Calculated properties

With HSE06, we obtain for the (0 1 0) facet of Al4CuRu4Nb (Amm2) (d_slab = 4.2 Å) (remark: doubtful: it includes the strain energy of another functional's geometry) a surface energy of 2.37 J m⁻².
With MACE-MPA-0 (machine-learned potential), we obtain for the (0 0 1) facet of Zn3ScMg (Cmcm) (d_slab = 8.7 Å) a surface energy of 1.11 J m⁻².
With HSE06, we obtain for the (001) surface of CaMgAuAl (C2/m) (15.1 Å film) (remark: doubtful: it includes the strain energy of another functional's geometry) a surface energy of 0.95 J m⁻².
With rev-vdW-DF2, we obtain for the (1 0 1) facet of AlPt5 (P4/mmm) (d_slab = 10.8 Å) (remark: doubtful: it includes the strain energy of another functional's geometry) a surface energy of 1.92 J m⁻².
Calculations on the (1 0 0) facet of Al2ZnPtY (I4mm) (d_slab = 8.2 Å) with r2SCAN yield a surface energy of 1.46 J m⁻².
Calculations on the (11-20) facet of Al2PSb (R3m) (d_slab = 8.2 Å) with HSE06 yield a surface energy of 0.61 J m⁻².
Calculations on the (1 0 0) facet of Ni2PdTi2 (P4/mbm) (d_slab = 10.1 Å) with TM (remark: doubtful: it includes the strain energy of another functional's geometry) yield a surface energy of 2.67 J m⁻².
With HSE06, we obtain for the (11-20) facet of MoW2TaN4 (P-6m2) (d_slab = 7.1 Å) (remark: doubtful: it includes the strain energy of another functional's geometry) a surface energy of 2.80 J m⁻².
Calculations on the (001) surface of CaCu4P2 (P42/mnm) (9.4 Å film) with SOGGA (remark: doubtful: it includes the strain energy of another functional's geometry) yield a surface energy of 1.34 J m⁻².
With PBEsol, we obtain for the (10-10) surface of Po (R-3m) (5.5 Å film) a surface energy of 0.44 J m⁻².
With PBEsol, we obtain for the (1 0 0) facet of Al2Ga3InAs6 (C2) (d_slab = 12.1 Å) a surface energy of 0.74 J m⁻².
Calculations on the (110) surface of HfAlC2 (P4/mmm) (11.3 Å film) with HISS (remark: doubtful: it includes the strain energy of another functional's geometry) yield a surface energy of 1.37 J m⁻².
Calculations on the (11-20) facet of Nb2TaHfC4 (R3m) (d_slab = 7.9 Å) with TM (remark: doubtful: it includes the strain energy of another functional's geometry) yield a surface energy of 3.66 J m⁻².
Calculations on the (1 0 0) facet of CaBe2Ge2-type Pd2SrSb2 (d_slab = 9.3 Å) with MS-B86bl (remark: doubtful: it includes the strain energy of another functional's geometry) yield a surface energy of 0.67 J m⁻².
With optB88-vdW, we obtain for the (1 0 1) facet of ZnIr3V2 (P4/mmm) (d_slab = 10.7 Å) (remark: doubtful: it includes the strain energy of another functional's geometry) a surface energy of 2.66 J m⁻².
With r2SCAN, we obtain for the (110) surface of HfCu4Zn4 (I4/mmm) (11.9 Å film) a surface energy of 1.31 J m⁻².
Calculations on the (1 0 0) facet of Zr3Ca2O8 (C2/m) (d_slab = 10.5 Å) with SG4 (remark: doubtful: it includes the strain energy of another functional's geometry) yield a surface energy of 0.67 J m⁻².
With MACE-MPA-0 (machine-learned potential), we obtain for the (0001) facet of In3Ir2 (P-3m1) (d_slab = 16.5 Å) a surface energy of 0.98 J m⁻².
Calculations on the (1 0 0) facet of beta-CrRbCl3 (d_slab = 6.0 Å) with r2SCAN (remark: not the ground state) yield a surface energy of 0.14 J m⁻².
With r2SCAN, we obtain for the (11-20) facet of Sc4MgC2S (P-6m2) (d_slab = 5.0 Å) a surface energy of 1.65 J m⁻².
Calculations on the (10-10) facet of RhSc6As2 (P-62m) (d_slab = 12.7 Å) with PBEsol yield a surface energy of 1.07 J m⁻².
With HSEsol, we obtain for the (1 0 0) facet of Zn9Mg2Ca (C2/m) (d_slab = 4.2 Å) (remark: doubtful: it includes the strain energy of another functional's geometry) a surface energy of 1.08 J m⁻².
Calculations on the (1 0 0) facet of Ir2USi2 (P4/nmm) (d_slab = 4.1 Å) with r2SCAN (remark: not the ground state; doubtful) yield a surface energy of 1.77 J m⁻².
Calculations on the (10-10) surface of Ni2AuCuSn4 (P-3m1) (7.0 Å film) with GAM (remark: doubtful: it includes the strain energy of another functional's geometry) yield a surface energy of 0.71 J m⁻².
Calculations on the (001) surface of Ni8Ga2Sb (C2/m) (10.9 Å film) with PBEsol yield a surface energy of 2.19 J m⁻².
Calculations on the (101) surface of Zr2Ge (I4/mcm) (10.4 Å film) with PBEsol yield a surface energy of 2.05 J m⁻².
With r2SCAN, we obtain for the (10-10) surface of Ca2RhIn3 (P63/mmc) (5.1 Å film) a surface energy of 0.79 J m⁻².
Calculations on the (10-10) surface of Ti2TaC2N (P-3m1) (5.3 Å film) with WC (remark: doubtful: it includes the strain energy of another functional's geometry) yield a surface energy of 3.85 J m⁻².
Calculations on the (11-20) facet of AlGaPdLa (R3m) (d_slab = 4.2 Å) with PBEsol yield a surface energy of 1.34 J m⁻².
Calculations on the (1 0 0) facet of TiGeO4 (I-4m2) (d_slab = 7.4 Å) with MACE-MPA-0 (machine-learned potential) yield a surface energy of 0.69 J m⁻².
Calculations on the (0 0 1) facet of Sr5O4 (I4/m) (d_slab = 10.4 Å) with HSE06 (remark: doubtful: it includes the strain energy of another functional's geometry) yield a surface energy of 0.36 J m⁻².
With PET-OMat-S (machine-learned potential), we obtain for the (1 1 0) facet of Zn2AuY3 (P4/mmm) (d_slab = 7.5 Å) a surface energy of 0.92 J m⁻².